Simulation summary

We ran MACE-MPA-0 (machine-learned potential) on Tl₂SnCl₆ (thallium hexachlorostannate) (Fm3̄m, cubic) (-3.6% (001) biaxial strain) and found that its strain energy is 4.599 meV atom⁻¹ and its mean in-plane normal stress in the tension-positive convention is -0.808 GPa.
We ran DFT (PBE) on α-anhydrous cadmium sulfate (Pmn2₁, orthorhombic) (-3% [001] uniaxial strain) and found that its strain energy is 2.557 meV atom⁻¹ and its uniaxial stress (tension positive) is -1.788 GPa.
We ran GFN1-xTB (tight binding) on Sn4SiGe5 (Imm2) (+1.5% uniaxial strain along [010]) and found that its strain energy is 0.986 meV atom⁻¹ and its uniaxial stress (tension positive) is 0.702 GPa.
We ran MACE-MPA-0 (machine-learned potential) on Mn₂CuAgSb₂ (P4̄m2, tetragonal) (under biaxial strain of +1.5% in the (001) plane, other dimensions fixed) and found that its strain energy is 2.987 meV atom⁻¹ and its mean in-plane normal stress in the tension-positive convention is 1.627 GPa.
When t-tellurium (-0.75% [112̄0] uniaxial strain) is calculated with MACE-MPA-0+D3(BJ) (machine-learned potential) (remark: doubtful: it relaxed to a cell whose proportions differ from the given one's by over 8%), the strain energy is 0.108 meV atom⁻¹ and the uniaxial stress (tension positive) is -0.140 GPa.
We ran PET-MAD-S 1.6 (machine-learned potential) on Hf5Ga3 (P63/mcm) (+2.4% biaxial strain in the (0001) plane) and found that its strain energy is 17.11 meV atom⁻¹ and its mean in-plane normal stress in the tension-positive convention is 5.559 GPa.
We ran PET-OMAD-S (machine-learned potential) on Pd5IrGeSi2 (Amm2) (+3% biaxial strain in the (010) plane, other dimensions held) and found that its strain energy is 27.35 meV atom⁻¹ and its mean in-plane normal stress in the tension-positive convention is 9.408 GPa.
We ran MACE-MPA-0 (machine-learned potential) on orthorhombic ZnGeN2 (Pna21) (+3% biaxial strain in the (001) plane) and found that its strain energy is 24.00 meV atom⁻¹ and its mean in-plane normal stress in the tension-positive convention is 10.14 GPa.
We ran Stillinger-Weber (force field) on Cd₆S₃SeTe₂ (P3m1, trigonal) (+1% (112̄0) biaxial strain) and found that its strain energy is 1.816 meV atom⁻¹ and its mean in-plane normal stress in the tension-positive convention is 1.007 GPa.
We ran rigid-ion Morse (force field) on ZnCa₄O₅ (I4/mmm, tetragonal) (+1.6% [001] uniaxial strain) and found that its strain energy is 2.397 meV atom⁻¹ and its uniaxial stress (tension positive) is 3.618 GPa.
We ran PET-OMat-S (machine-learned potential) on Al₂BiLaO₆ (I4̄2m, tetragonal) (+1.5% [100] uniaxial strain) and found that its strain energy is 2.066 meV atom⁻¹ and its uniaxial stress (tension positive) is 3.913 GPa.
We ran r2SCAN meta-GGA on LiSbTe₂ (P3̄m1, trigonal) (uniaxial strain ∥ [0001]: -3%, transverse dimensions constant) and found that its strain energy is 3.881 meV atom⁻¹ and its uniaxial stress (tension positive) is -1.607 GPa.